First-principles data

## HgBeP (P63/mmc)
optPBE-vdW results
cell volume per atom: 19 Å³/atom

## Ba3NiO4 (R-3c), -1% uniaxial strain along [0001]
r2SCAN results
cell volume per atom: 18 Å³/atom

## Pb2CdSeTe2 (I4/mmm)
LDA results
cell volume per atom: 29 Å³/atom

## CaRhCoSnSi (Imm2)
PBEsol results
cell volume per atom: 18 Å³/atom